We ran B3LYP-D4/C-PCM on transition state 3 of OH⁻/N(CH₃)₄⁺ attack on the Ge-Si bond of the SiGe model cluster GeH(OH)₂-SiH₃ in water (3 further explicit waters, etchant at 1 mol/L, its parts already together, associative path; at this point: H transfer) and found that its Ge-Si distance (bond to the leaving group) is 4.227 Å and its magnitude of the imaginary frequency is 1114 cm-1. When an N vacancy with added OH near the interface of Si3N4 on the polar faces of GaN (d = 1.4 Å into GaN, interface 1: Ga-polar GaN(0001)/Si₃N₄) is calculated with r²SCAN (remark: one site in one model; a metastable level in HSE06; the passivant doesn't stay bonded at the defect; includes a wider rearrangement of the stack; the same calculation in HSE06 missed its lab check), the transition level above valence band of GaN (+2/+1) is 2.35 eV and the transition level above valence band of GaN (+1/0) is 0.15 eV. When Ru on Ti's site in rutile TiO2 (space group P42/mnm) (net spin 2 μB at charge 0 and 1 μB at charge -1) is calculated with HISS (remark: depends on the cell's size; such values missed their lab check), the relaxation energy (charge 0, from the geometry of charge -1) is 0.82 eV, the Huang Rhys factor (charge 0, from the geometry of charge -1) is 11, the effective phonon energy (charge 0, along the 0/-1 configuration coordinate) is 65 meV, the relaxation energy (charge -1, from the geometry of charge 0) is 0.81 eV, the Huang Rhys factor (charge -1, from the geometry of charge 0) is 11 and the effective phonon energy (charge -1, along the 0/-1 configuration coordinate) is 64 meV. We ran B2GP-PLYP-D3(BJ)//ωB97X-D3(BJ) on the gas-phase ion-pair formation e⁻ + GeCl2(NMe2)2 → GeCl2(NMe2)⁻ + NMe2⁺ (rearranged) + e⁻ (remark: not checked against measurements) and found that its thermochemical threshold energy at 0 K is 5.80 eV.